Computed values

According to r2SCAN, for the best-conducting or the mean polarisation, YMg<sub>2</sub> Laves phase has an energy of the lowest plasmon for the best-conducting or the mean polarisation of 11.32 eV.